Calculations on Mg₄RhCu₆P₆ (Im3̄m, no. 229) (spin-orbit: if heavy) with linear response in r2SCAN yield an electron-phonon coupling λ in r2SCAN, with any correction for spin-orbit coupling of 0.44.

With linear response in r2SCAN, we obtain for ZrNb3N3 (Pm-3m) (spin-orbit: if heavy) an electron-phonon coupling λ in r2SCAN, with any correction for spin-orbit coupling of 0.81.

With linear response in r2SCAN, we obtain for TiAl₃ (I4/mmm, no. 139) an electron-phonon coupling λ in r2SCAN, with any correction for spin-orbit coupling of 0.14.

Calculations on YZr2N3 (P-3m1) (spin-orbit: if heavy) with linear response in r2SCAN yield an electron-phonon coupling λ in r2SCAN, with any correction for spin-orbit coupling of 0.72.

Calculations on Mo₄TcSiB₂ (I4/mcm, no. 140) (spin-orbit: if heavy) with linear response in r2SCAN yield an electron-phonon coupling λ in r2SCAN, with any correction for spin-orbit coupling of 1.08.

Calculations on Y₆Al₂O (Fm3̄m, no. 225) (spin-orbit: if heavy) with linear response in r2SCAN yield an electron-phonon coupling λ in r2SCAN, with any correction for spin-orbit coupling of 0.56.

Calculations on Zr₂Tc₂C₃ (C2/m, no. 12) (spin-orbit: if heavy) with linear response in r2SCAN yield an electron-phonon coupling λ in r2SCAN, with any correction for spin-orbit coupling of 0.33.

Calculations on Sc₃ZnO (Pm3̄m, no. 221) (spin-orbit: if heavy) with linear response in r2SCAN yield an electron-phonon coupling λ in r2SCAN, with any correction for spin-orbit coupling of 0.20.

Calculations on LiNbB₄ (Immm, no. 71) (spin-orbit: if heavy) with linear response in r2SCAN yield an electron-phonon coupling λ in r2SCAN, with any correction for spin-orbit coupling of 0.42.

Calculations on VTc₂Si (P4/mmm, no. 123) (spin-orbit: if heavy) with linear response in r2SCAN yield an electron-phonon coupling λ in r2SCAN, with any correction for spin-orbit coupling of 0.49.

With linear response in r2SCAN, we obtain for MgNbCoB₆ (Pmma, no. 51) (spin-orbit: if heavy) an electron-phonon coupling λ in r2SCAN, with any correction for spin-orbit coupling of 0.36.

Calculations on Zr₃Nb₂MoO (Fd3̄m, no. 227) (spin-orbit: if heavy) with linear response in r2SCAN yield an electron-phonon coupling λ in r2SCAN, with any correction for spin-orbit coupling of 0.48.

Calculations on Sc6Zr2HC6O (Fm-3m) (spin-orbit: if heavy) with linear response in r2SCAN yield an electron-phonon coupling λ in r2SCAN, with any correction for spin-orbit coupling of 0.23.

Calculations on ScAsS (P3m1, no. 156) (spin-orbit: if heavy) with linear response in r2SCAN yield an electron-phonon coupling λ in r2SCAN, with any correction for spin-orbit coupling of 0.24.

With linear response in r2SCAN, we obtain for Y₃Al₅Si (P6̄2m, no. 189) (spin-orbit: if heavy) an electron-phonon coupling λ in r2SCAN, with any correction for spin-orbit coupling of 0.32.

With linear response in r2SCAN, we obtain for Cs₂Ag (P2₁/m, no. 11) (spin-orbit: if heavy) an electron-phonon coupling λ in r2SCAN, with any correction for spin-orbit coupling of 0.12.